Computed values

DFT (PBEsol) run on fluorite calcium difluoride, neutral Ca vacancy defect, supercell size: 24 atoms finished: total spin magnetic moment of the cell = 2 Bohr magnetons, maximum atom-resolved spin moment = 0.168 Bohr magnetons